Simulation summary

- monoclinic Cs2Au2Te5Se (C2): r²SCAN mean interatomic distance between selenium and its 2 nearest neighbouring atoms 2.619 angstrom, mean interatomic distance between tellurium and its 2 nearest neighbouring atoms 2.694 angstrom
- In2AlGaSe4 (Cm): HSE06 mean interatomic distance between selenium and its 2 nearest neighbouring atoms 2.414 angstrom
- triclinic Ag2B2Se3S (P1): r²SCAN mean interatomic distance between selenium and its 2 nearest neighbouring atoms 2.072 angstrom
- monoclinic Nb3SeS8 (C2/m): r2SCAN+D3(BJ) mean interatomic distance between selenium and its 2 nearest neighbouring atoms 2.431 angstrom, mean interatomic distance between niobium and its 2 nearest neighbouring atoms 2.444 angstrom
- orthorhombic Al2Sn2SeS3 (Fmm2): r²SCAN mean interatomic distance between selenium and its 2 nearest neighbouring atoms 2.419 angstrom
- monoclinic NaAlSe2 (C2/c): HSE06 mean interatomic distance between selenium and its 2 nearest neighbouring atoms 2.400 angstrom
- triclinic GaPOSeS2 (P1): r²SCAN mean interatomic distance between selenium and its 2 nearest neighbouring atoms 2.297 angstrom
- monoclinic PbB2SeS3 (C2): r²SCAN mean interatomic distance between selenium and its 2 nearest neighbouring atoms 2.084 angstrom, mean interatomic distance between sulfur and its 2 nearest neighbouring atoms 1.927 angstrom
- monoclinic Al2P2Se5S (Cm): r2SCAN+D3(BJ) mean interatomic distance between selenium and its 2 nearest neighbouring atoms 2.408 angstrom, mean interatomic distance between sulfur and its 2 nearest neighbouring atoms 2.227 angstrom
- monoclinic GaAlTe2Se (Cc): HSE06 mean interatomic distance between selenium and its 2 nearest neighbouring atoms 2.344 angstrom, mean interatomic distance between tellurium and its 2 nearest neighbouring atoms 2.657 angstrom
- monoclinic Al2P2SeS5 (Cm): r2SCAN+D3(BJ) mean interatomic distance between selenium and its 2 nearest neighbouring atoms 2.400 angstrom, mean interatomic distance between sulfur and its 2 nearest neighbouring atoms 2.255 angstrom
- monoclinic Pb3Zn2Se2Te3 (Cm): PBEsol mean interatomic distance between selenium and its 2 nearest neighbouring atoms 2.442 angstrom